Crystal, Space group, Functional, Remark, Mean Fermi velocity [10⁵ m/s]
NiCuIn2, P-6m2, HISS, doubtful, 8.428